Computed values

When Ti3HfP4 (P3m1, no. 156) is calculated with r2SCAN, the ΔHf is -1.34 eV atom⁻¹.

We ran r2SCAN on GaZnF6 (R-3, no. 148) and found that its ΔHf is -2.35 eV atom⁻¹.

We ran r2SCAN on Ga3Ni (Cmcm, no. 63) and found that its ΔHf is -0.20 eV atom⁻¹.

When V4FeS8 (P6_3/mmc, no. 194) is calculated with r2SCAN, the ΔHf is -1.02 eV atom⁻¹.